- ZnAlAsS (space group R3m): r2SCAN lattice thermal conductivity in its best direction at 300 K by the Boltzmann equation in r2SCAN 17.58 W/(m K)
- Ba₂ThSe₄ (space group Pbam): r2SCAN+rVV10 lattice thermal conductivity in its best direction at 300 K by the Boltzmann equation in r2SCAN 3.30 W/(m K)
- Ba₃MgTa₂O₉ (space group P3̄m1): r2SCAN lattice thermal conductivity in its best direction at 300 K by the Boltzmann equation in r2SCAN 6.37 W/(m K)
- β-ZnMoO₄: r2SCAN lattice thermal conductivity in its best direction at 300 K by the Boltzmann equation in r2SCAN 5.39 W/(m K)
- Ag₂NiF₆ (space group P2₁/c), temperature: 300: r2SCAN (remark: without scattering by electrons or spins) lattice thermal conductivity in its best direction at 300 K by the Boltzmann equation in r2SCAN 2.42 W/(m K), mean lattice thermal conductivity with one isotope of each element at 300 K by the Boltzmann equation in r2SCAN 1.94 W/(m K), lattice thermal conductivity along a at 300 K by the Boltzmann equation in r2SCAN 2.04 W/(m K), lattice thermal conductivity along b at 300 K by the Boltzmann equation in r2SCAN 2.07 W/(m K), lattice thermal conductivity along c at 300 K by the Boltzmann equation in r2SCAN 1.67 W/(m K)
- Cu2ZnSnS4 (space group I-42m): r2SCAN lattice thermal conductivity in its best direction at 300 K by the Boltzmann equation in r2SCAN 10.09 W/(m K), rise in the lattice thermal conductivity in r2SCAN at 300 K with one isotope of each element 1.25 %
- RbCuHfSe₃ (space group P2₁/m): r2SCAN lattice thermal conductivity in its best direction at 300 K by the Boltzmann equation in r2SCAN 2.29 W/(m K)
- ordered CdSe₀.₅S₀.₅ (space group I4̄2d), temperature: 300: r2SCAN lattice thermal conductivity in its best direction at 300 K by the Boltzmann equation in r2SCAN 8.11 W/(m K), mean lattice thermal conductivity with one isotope of each element at 300 K by the Boltzmann equation in r2SCAN 8.08 W/(m K), share of the heat-carrying phonons' scattering that is by four-phonon collisions at 300 K by the Boltzmann equation in r2SCAN 36.6 %, free path beyond which half of the heat is carried at 300 K by the Boltzmann equation in r2SCAN 245.0 nm, lattice thermal conductivity along a at 300 K by the Boltzmann equation in r2SCAN 7.84 W/(m K), lattice thermal conductivity along b at 300 K by the Boltzmann equation in r2SCAN 7.84 W/(m K)
- NdTaO4 (space group P21/c): r2SCAN lattice thermal conductivity in its best direction at 300 K by the Boltzmann equation in r2SCAN 4.39 W/(m K)
- GeAsS (space group P1̄): r2SCAN+rVV10 lattice thermal conductivity in its best direction at 300 K by the Boltzmann equation in r2SCAN 16.51 W/(m K)
- BeZnSi₂P₄ (space group I4̄2m), temperature: 300: r2SCAN lattice thermal conductivity in its best direction at 300 K by the Boltzmann equation in r2SCAN 49.39 W/(m K), mean lattice thermal conductivity with one isotope of each element at 300 K by the Boltzmann equation in r2SCAN 49.28 W/(m K), share of the heat-carrying phonons' scattering that is by four-phonon collisions at 300 K by the Boltzmann equation in r2SCAN 5.3 %, free path beyond which half of the heat is carried at 300 K by the Boltzmann equation in r2SCAN 540.9 nm, lattice thermal conductivity along a at 300 K by the Boltzmann equation in r2SCAN 49.39 W/(m K), lattice thermal conductivity along b at 300 K by the Boltzmann equation in r2SCAN 49.39 W/(m K)
- Ca₂Si (space group Fm3̄m): r2SCAN lattice thermal conductivity in its best direction at 300 K by the Boltzmann equation in r2SCAN 8.94 W/(m K)
- Ag₂ZnIn₂S₅ (space group Cm): r2SCAN lattice thermal conductivity in its best direction at 300 K by the Boltzmann equation in r2SCAN 1.88 W/(m K)
- AgMg2AlSe4 (space group I-42m): r2SCAN+rVV10 lattice thermal conductivity in its best direction at 300 K by the Boltzmann equation in r2SCAN 2.66 W/(m K)
- ordered Mg₀.₅Hg₀.₅S (space group P4̄m2): r2SCAN+rVV10 lattice thermal conductivity in its best direction at 300 K by the Boltzmann equation in r2SCAN 2.83 W/(m K)
- antifluorite Mg₂Si: r2SCAN lattice thermal conductivity in its best direction at 300 K by the Boltzmann equation in r2SCAN 12.44 W/(m K), rise in the lattice thermal conductivity in r2SCAN at 300 K with one isotope of each element 8.72 %
- MgGa₂GeN₄ (space group I4̄2m): r2SCAN lattice thermal conductivity in its best direction at 300 K by the Boltzmann equation in r2SCAN 89.47 W/(m K)
- ferroelectric orthorhombic HfO₂, temperature: 300, grain: 1: r2SCAN lattice thermal conductivity in its best direction at 300 K by the Boltzmann equation in r2SCAN 12.35 W/(m K), mean lattice thermal conductivity with one isotope of each element at 300 K by the Boltzmann equation in r2SCAN 11.06 W/(m K), share of the heat-carrying phonons' scattering that is by four-phonon collisions at 300 K by the Boltzmann equation in r2SCAN 2.8 %, free path beyond which half of the heat is carried at 300 K by the Boltzmann equation in r2SCAN 44.7 nm, lattice thermal conductivity along a at 300 K by the Boltzmann equation in r2SCAN 10.27 W/(m K), lattice thermal conductivity along b at 300 K by the Boltzmann equation in r2SCAN 10.43 W/(m K) [experiment: HfO2 (phase not stated): thermal conductivity 1.1 W/(m K) (298 K)]
- chalcopyrite CuAlSe₂ (space group I4̄2d): r2SCAN lattice thermal conductivity in its best direction at 300 K by the Boltzmann equation in r2SCAN 6.07 W/(m K)
- GeS₂ (space group I4̄2d): r2SCAN lattice thermal conductivity in its best direction at 300 K by the Boltzmann equation in r2SCAN 8.99 W/(m K)
- ordered SnSe₀.₅S₀.₅ (space group P2₁/c), temperature: 300: r2SCAN+rVV10 lattice thermal conductivity in its best direction at 300 K by the Boltzmann equation in r2SCAN 2.38 W/(m K), mean lattice thermal conductivity with one isotope of each element at 300 K by the Boltzmann equation in r2SCAN 1.62 W/(m K), share of the heat-carrying phonons' scattering that is by four-phonon collisions at 300 K by the Boltzmann equation in r2SCAN 10.0 %, free path beyond which half of the heat is carried at 300 K by the Boltzmann equation in r2SCAN 21.1 nm, lattice thermal conductivity along a at 300 K by the Boltzmann equation in r2SCAN 2.38 W/(m K), lattice thermal conductivity along b at 300 K by the Boltzmann equation in r2SCAN 1.33 W/(m K)
- BiSc₃S₆ (space group Fdd2), temperature: 300: r2SCAN+rVV10 lattice thermal conductivity in its best direction at 300 K by the Boltzmann equation in r2SCAN 2.48 W/(m K), mean lattice thermal conductivity with one isotope of each element at 300 K by the Boltzmann equation in r2SCAN 2.33 W/(m K), share of the heat-carrying phonons' scattering that is by four-phonon collisions at 300 K by the Boltzmann equation in r2SCAN 4.7 %, free path beyond which half of the heat is carried at 300 K by the Boltzmann equation in r2SCAN 77.6 nm, lattice thermal conductivity along a at 300 K by the Boltzmann equation in r2SCAN 2.48 W/(m K), lattice thermal conductivity along b at 300 K by the Boltzmann equation in r2SCAN 2.42 W/(m K)
- SrZnO₂ (space group Pnma): r2SCAN lattice thermal conductivity in its best direction at 300 K by the Boltzmann equation in r2SCAN 6.50 W/(m K), rise in the lattice thermal conductivity in r2SCAN at 300 K with one isotope of each element 1.1 %
- GaTiO₃ (space group P3̄): r2SCAN lattice thermal conductivity in its best direction at 300 K by the Boltzmann equation in r2SCAN 15.09 W/(m K)